DFT results

Formula  System  Theory  Remark  Result
heavily aluminum-doped GaAs (F-43m, 1.4×10²¹ dopant atoms/cm³ on 6.25% of the gallium sites)  periodic dopants in the neutral charge state, lattice vectors of the r2SCAN-relaxed undoped host, spin-orbit effects omitted  HSE06 on r2SCAN geometries  not checked against measurements  CBM-referenced L-valley energy of the dopant-free host 0.414 eV; doping-induced shift of the L valley relative to the conduction band edge -0.030 eV
GaAs (F-43m) with Zn on 6.25% of the Ga sites (1.4×10²¹ cm⁻³)  periodic array of neutral dopants, at the undoped r2SCAN lattice, no spin-orbit coupling  TASK on r2SCAN geometries  not checked against measurements  CBM-referenced L-valley energy of the dopant-free host 0.340 eV; doping-induced shift of the L valley relative to the conduction band edge -0.014 eV
GaAs (F-43m) with C on 3.7% of the Ga sites (8.1×10²⁰ cm⁻³)  periodic array of neutral dopants, at the undoped r2SCAN lattice, no spin-orbit coupling  r2SCAN  not checked against measurements  CBM-referenced L-valley energy of the dopant-free host 0.410 eV
GaAs (F-43m) with Cd on 1.56% of the Ga sites (3.4×10²⁰ cm⁻³)  periodic array of neutral dopants, at the undoped r2SCAN lattice, no spin-orbit coupling  LAK on r2SCAN geometries  not checked against measurements  CBM-referenced L-valley energy of the dopant-free host 0.271 eV; doping-induced shift of the L valley relative to the conduction band edge 0.004 eV
SiGe (F-43m) with Sb replacing 3.12% of the Si atoms (7.3×10²⁰ cm⁻³)  ordered alloy, neutral dopants in a periodic supercell, undoped r2SCAN lattice parameters, without SOC  r2SCAN  not checked against measurements  CBM-referenced L-valley energy of the dopant-free host 0.421 eV; doping-induced shift of the L valley relative to the conduction band edge 0.001 eV
heavily cadmium-doped GaAs (F-43m, 1.4×10²¹ dopant atoms/cm³ on 6.25% of the gallium sites)  periodic dopants in the neutral charge state, lattice vectors of the r2SCAN-relaxed undoped host, spin-orbit effects omitted  LAK on r2SCAN geometries  not checked against measurements  CBM-referenced L-valley energy of the dopant-free host 0.276 eV; doping-induced shift of the L valley relative to the conduction band edge 0.004 eV
GaAs (F-43m) with C on 6.25% of the Ga sites (1.4×10²¹ cm⁻³)  periodic array of neutral dopants, at the undoped r2SCAN lattice, no spin-orbit coupling  r2SCAN  not checked against measurements; its carriers are neither clearly free nor bound  CBM-referenced L-valley energy of the dopant-free host 0.411 eV
GaAs (F-43m) with Zn replacing 3.12% of the Ga atoms (6.9×10²⁰ cm⁻³)  periodic dopants in the neutral charge state, lattice vectors of the r2SCAN-relaxed undoped host, spin-orbit effects omitted  HSE06 on r2SCAN geometries  not checked against measurements  CBM-referenced L-valley energy of the dopant-free host 0.411 eV; doping-induced shift of the L valley relative to the conduction band edge 0.002 eV
SiGe (F-43m) with C replacing 3.7% of the Si atoms (8.7×10²⁰ cm⁻³)  ordered alloy, neutral dopants in a periodic supercell, undoped r2SCAN lattice parameters, without SOC  HSE06 on r2SCAN geometries  not checked against measurements  CBM-referenced L-valley energy of the dopant-free host 0.430 eV; doping-induced shift of the L valley relative to the conduction band edge -0.140 eV
SiGe (F-43m) with In replacing 0.926% of the Si atoms (2.2×10²⁰ cm⁻³)  ordered alloy, neutral dopants in a periodic supercell, undoped r2SCAN lattice parameters, without SOC  TASK on r2SCAN geometries  not checked against measurements  CBM-referenced L-valley energy of the dopant-free host 0.541 eV; doping-induced shift of the L valley relative to the conduction band edge 0.001 eV
SiGe (F-43m) with In replacing 3.7% of the Ge atoms (8.7×10²⁰ cm⁻³)  ordered alloy, neutral dopants in a periodic supercell, undoped r2SCAN lattice parameters, without SOC  r2SCAN  not checked against measurements  CBM-referenced L-valley energy of the dopant-free host 0.421 eV; doping-induced shift of the L valley relative to the conduction band edge 0.003 eV
SiGe (F-43m) with Sn replacing 3.12% of the Si atoms (7.3×10²⁰ cm⁻³)  ordered alloy, neutral dopants in a periodic supercell, undoped r2SCAN lattice parameters, without SOC  LAK on r2SCAN geometries  not checked against measurements  CBM-referenced L-valley energy of the dopant-free host 0.451 eV; doping-induced shift of the L valley relative to the conduction band edge 0.018 eV